Simulation summary

Calculations on C2H5 adsorbed at Rh(111) with 2.5 nm⁻² of pre-adsorbed Me-amd (1.57 nm² cell, Me-amd: N,N'-dimethylacetamidinate) with RPBE//rev-vdW-DF2 (remark: the same calculation in rev-vdW-DF2 missed its lab check on clean surfaces; the clean surface's cell may differ in width) yield an adsorption energy relative to that on the clean surface (positive = destabilized) of 0.42 eV.

With RPBE//rev-vdW-DF2, we obtain for HCO adsorbed on Ru(10-15) precovered with 2.4 Me-amd per nm² (1.69 nm² cell, Me-amd: N,N'-dimethylacetamidinate) (remark: the same calculation in rev-vdW-DF2 missed its lab check on clean surfaces; an adsorbed state may be short-lived; the clean surface's cell may differ in width) an adsorption energy relative to that on the clean surface (positive = destabilized) of 0.70 eV.

With r2SCAN+rVV10//rev-vdW-DF2, we obtain for CH3 adsorbed on Co/Si-terminated CoSi(100) precovered with 1.9 (EtCp) per nm² (1.56 nm² cell) (remark: the same calculation in rev-vdW-DF2 missed its lab check on clean surfaces; the slab's lower magnetic state isn't used; the clean surface's cell may differ in width) an adsorption energy relative to that on the clean surface (positive = destabilized) of 0.10 eV.

Calculations on CH3 adsorbed on Ir(111) precovered with 1.9 hfac per nm² (1.61 nm² cell, hfac: hexafluoroacetylacetonate) with RPBE//rev-vdW-DF2 (remark: the same calculation in rev-vdW-DF2 missed its lab check on clean surfaces; the clean surface's cell may differ in width) yield an adsorption energy relative to that on the clean surface (positive = destabilized) of 0.39 eV.

Calculations on Mo(C6H6) adsorbed on Mo(321) already carrying 16.2 O adatoms per square nanometre (lateral cell area: 1.11 nm²) with rev-vdW-DF2 (remark: this method missed its lab check on clean surfaces; an adsorbed state may be short-lived; an adsorbate's ring lies on the surface, and has nearly left its metal; it binds differently on the clean surface) yield an adsorption energy relative to that on the clean surface (positive = destabilized) of 0.74 eV.

Calculations on atomic O adsorbed on Si-terminated NbSi2(10-12) precovered with 13.7 Si per nm² (1.53 nm² cell) with rev-vdW-DF2 (remark: this method missed its lab check on clean surfaces; the surface itself rearranges; the layer has a lower arrangement that the search missed) yield an adsorption energy relative to that on the clean surface (positive = destabilized) of 0.15 eV.

Calculations on H2 adsorbed on Si-terminated Mo3Si(110) precovered with 14.8 O per nm² (lateral cell area: 1.35 nm²) with optB88-vdW//rev-vdW-DF2 (remark: the same calculation in rev-vdW-DF2 missed its lab check on clean surfaces; the surface itself rearranges; the layer rearranges into a lower form than its reference; it binds differently on the clean surface) yield an adsorption energy relative to that on the clean surface (positive = destabilized) of 0.23 eV.

With RPBE//rev-vdW-DF2, we obtain for Ni(dmap)2 adsorbed on Ni/Si-terminated NiSi(111) precovered with 5.2 Cl per nm² (1.54 nm² cell, dmap: 1-dimethylamino-2-propoxide) (remark: the same calculation in rev-vdW-DF2 missed its lab check on clean surfaces; the layer rearranges into a higher form than its reference, and a lower one may exist; an adsorbed state may be short-lived; the search may have missed a lower arrangement of the layer) an adsorption energy relative to that on the clean surface (positive = destabilized) of 3.10 eV.

Calculations on atomic H adsorbed on Al/Ni-terminated NiAl(110) precovered with 3.0 Me-amd per nm² (1.64 nm² cell, Me-amd: N,N'-dimethylacetamidinate) with rev-vdW-DF2 (remark: this method missed its lab check on clean surfaces; the clean surface's cell may differ in width) yield an adsorption energy relative to that on the clean surface (positive = destabilized) of -0.12 eV.